Calculated properties

We ran SevenNet-0 (machine-learned potential) on FeCo4Ni in P3m1, #156 and found that its lowest zone-centre optic mode frequency (negative when imaginary) is 62.16 cm⁻¹. We ran MACE-MPA-0 (machine-learned potential) on Fe5CoPtNi in P4/mmm, #123 and found that its lowest zone-centre optic mode frequency (negative when imaginary) is 97.30 cm⁻¹. We ran SevenNet-0 (machine-learned potential) on ordered W0.5Mo0.5Si2 in P2, #3 and found that its lowest zone-centre optic mode frequency (negative when imaginary) is 65.12 cm⁻¹. When Co2Ni3Al5 in Cmmm is calculated with EAM (force field), the lowest zone-centre optic mode frequency (negative when imaginary) is -30.95 cm⁻¹. We ran MACE-MPA-0 (machine-learned potential) on Cr3SiP in P-42_1m, #113 and found that its lowest zone-centre optic mode frequency (negative when imaginary) is -109.1 cm⁻¹. When cadmium chromium sulfide thiospinel (ε_biax = +0.5% in the (001) plane) is calculated with PET-OMat-S (machine-learned potential), the lowest zone-centre optic mode frequency (negative when imaginary) is 87.22 cm⁻¹. When aluminium niobate (AlNbO4) in Pnc2, #30 (ε_biax = -2.25% in the (100) plane) is calculated with GGA-PBEsol, the lowest zone-centre optic mode frequency (negative when imaginary) is 143.9 cm⁻¹. When Ta3Hf4VSi8 in Pmm2, #25 is calculated with PET-OMat-S (machine-learned potential), the lowest zone-centre optic mode frequency (negative when imaginary) is -58.84 cm⁻¹.